Simulation summary

formula & symmetry & case & theory & result \\
\hline
ordered FeGe$_{0.5}$Si$_{0.5}$ & No. 123 & - & DFT (PBEsol) & density 8.07 g/cm³; energy above competing phases 80 meV/atom; states at Fermi level 0.16 per eV per atom \\
V$_5$Mg$_8$O$_{16}$ & No. 1 & (112)-oriented surface & r2SCAN+U & adsorption energy of CO on a metal or metalloid ion -0.75 eV \\